Simulation summary

Within r2SCAN, ScHf₃Zr₃ [P6₃/m, No. 176] is found to have a density of states at the Fermi level with spin-orbit coupling of 0.63 per eV per atom and a cohesive energy per atom with spin-orbit coupling (SOC) of 5.56 eV atom⁻¹.
Within r2SCAN, Hf₂Ti₃Fe₂ [C2/m, No. 12] is found to have a density of states at the Fermi level with spin-orbit coupling of 1.01 per eV per atom and a cohesive energy per atom with spin-orbit coupling (SOC) of 5.07 eV atom⁻¹.
Mn2PtSb6 [P-31m] was studied in r2SCAN, where its density of states at the Fermi level with spin-orbit coupling equals 0.32 per eV per atom.
Within r2SCAN, Y₄RhSn₈ [Pmm2, No. 25] is found to have a density of states at the Fermi level with spin-orbit coupling of 0.42 per eV per atom.
Within r2SCAN, ScZrAuIn [P4mm] is found to have a density of states at the Fermi level with spin-orbit coupling of 0.74 per eV per atom.
L10 PtCd was studied in r2SCAN, where its density of states at the Fermi level with spin-orbit coupling equals 0.26 per eV per atom.
PdAu₂In₆ [Immm, No. 71] was studied in r2SCAN, where its density of states at the Fermi level with spin-orbit coupling equals 0.31 per eV per atom.
Ra₂NiSb₂ [C2/m, No. 12] was studied in r2SCAN+rVV10, where its density of states at the Fermi level with spin-orbit coupling equals 0.68 per eV per atom.
CaPt₇Sb₂P₂ [I4/mmm, No. 139] was studied in r2SCAN, where its density of states at the Fermi level with spin-orbit coupling equals 0.47 per eV per atom.
Within r2SCAN, La₂Pd₄AuGa₃ [P4̄m2, No. 115] is found to have a density of states at the Fermi level with spin-orbit coupling of 0.59 per eV per atom.
Within r2SCAN, La4Pt3Sn [Pmm2] is found to have a density of states at the Fermi level with spin-orbit coupling of 0.57 per eV per atom.
Within r2SCAN+rVV10, CaIn₂Bi [I4̄m2, No. 119] is found to have a density of states at the Fermi level with spin-orbit coupling of 0.40 per eV per atom.
MgAg₂Au [F4̄3m, No. 216] was studied in r2SCAN, where its density of states at the Fermi level with spin-orbit coupling equals 0.28 per eV per atom.
Ca₂Pt₈Si [Amm2, No. 38] was studied in r2SCAN, where its density of states at the Fermi level with spin-orbit coupling equals 0.46 per eV per atom and its cohesive energy per atom with spin-orbit coupling (SOC) equals 5.29 eV atom⁻¹.
Within r2SCAN, LaNiAu₂ [Cmcm, No. 63] is found to have a density of states at the Fermi level with spin-orbit coupling of 0.54 per eV per atom.
Co₄RhIr [Immm, No. 71] was studied in r2SCAN, where its density of states at the Fermi level with spin-orbit coupling equals 0.55 per eV per atom and its cohesive energy per atom with spin-orbit coupling (SOC) equals 5.00 eV atom⁻¹.